DFT results

Task: estimate the PBE0 result for Ruddlesden-Popper Sr2HfO4 in I4/mmm, no. 139.
Answer: net magnetization 0.0 Bohr magnetons per atom